Computed values

Within PET-OMat-S (machine-learned potential), CdHfZn (I4mm) is found to have a bulk modulus of 86 GPa.

ordered Sr₀.₅Ca₀.₅RhGe (P4mm, #99) was studied in PBEsol, where its bulk modulus equals 52 GPa.

the titanium platinum silicide Ti₂PtSi₂ (P4/mbm, #127) was studied in PBEsol, where its bulk modulus equals 183 GPa.

the Mo-Ru-Cu compound Mo₃Ru₂Cu₃ (P4̄m2, #115) was studied in PET-OMat-S (machine-learned potential), where its bulk modulus equals 219 GPa.